DFT results

formula	symmetry	functional	formation energy [eV per atom]
AgIn(HPO4)2	P21/c	r2SCAN meta-GGA	-1.83
Mg-Ni-Ir-In compound MgNiIrIn	F-43m	r2SCAN meta-GGA	-0.27
Hf4Co2IrCu	R-3m	r2SCAN meta-GGA	-0.51
manganese vanadium oxide Mn6VO12	R-3	r2SCAN+U	-1.96